DFT results

Task: estimate the r2SCAN with independent particles and HSE06's gap, where absorption reaches 1 per μm result for triclinic As1 Br1 I6 Mg2 (P-1, no. 2).
Answer: photon energy at which the absorption coefficient reaches 1 μm⁻¹ 3.33 eV

Q: What does an independent-particle absorption spectrum (r2SCAN+rVV10, shifted to HSE06's gap) give for tetragonal Ba1 Se7 Tl4 (P4/mbm, no. 127) (remark: by direct transitions alone, 0.37 eV above the indirect gap)?
A: The photon energy at which the absorption coefficient reaches 1 μm⁻¹ is 1.51 eV.